First-principles data

Compound & Symmetry & Functional & Reflectivity at 450 nm [%] & Reflectivity at 550 nm [%] & Reflectivity at 633 nm [%] & Reflectivity at 650 nm [%] \\
\hline
Sc4C7 & P21/c, #14 & DFT-r2SCAN & 38 & 42 & 43 & 43 \\
ScTi3Sb2 & I4mm & DFT-r2SCAN & 40 & 43 & 48 & 49 \\
NbPt5Al & P4/mmm & DFT-r2SCAN & 66 & 59 & 59 & 59 \\
YScTeSe & R3m, #160 & DFT-r2SCAN & 23 & 32 & 48 & 53 \\